First-principles data

| Compound | Space group | Theory | Remark | Average electron effective mass [mₑ] |
|---|---|---|---|---|
| CdScAsS | R3m | mBJ | - | 0.34 |
| Sc3InAlN5 | I4mm | DFT (PBEsol) | doubtful: the gap is so narrow that the bands may be inverted | 0.24 |
| Sr3NF3 | Pm-3m, no. 221 | DFT (r2SCAN) | - | 0.43 |
| KSnBrI2 | P21/m | optB88-vdW | - | 0.66 |
| Na2ZrCl6 | R-3 | r2SCAN+D3(BJ) | doubtful | 3.49 |
| PbGaAlS4 | P4/nbm | DFT (r2SCAN) | - | 0.24 |
| ScAlSe2O6F2 | Pm, no. 6 | r2SCAN+D3(BJ)-ATM | - | 1.60 |
| Hf2SnPtS8 | C2/m, no. 12 | DFT (PBEsol) | - | 0.40 |